DFT results

Ag$_5$Cu$_4$ (space group P$\bar{3}$m1, no. 164) | LDA | electronic DOS in a window of about ±0.4 eV centered on the Fermi energy: 0.287 states/eV per atom
MgNbRuNi (space group F$\bar{4}$3m, no. 216) | PBEsol | electronic DOS in a window of about ±0.4 eV centered on the Fermi energy: 0.757 states/eV per atom
Mo$_5$S$_6$Se$_4$ (space group Cm, no. 8), isolated sheet, 2 layers | r2SCAN+D3(BJ)-ATM | ionization potential (IP): 5.49 eV
Ba$_3$In$_3$Ga$_2$ (space group P6$_3$/mmc, no. 194), neutral nitrogen interstitial defect, 32-atom cell, from the pure elements | r²SCAN | defect formation energy: -0.23 eV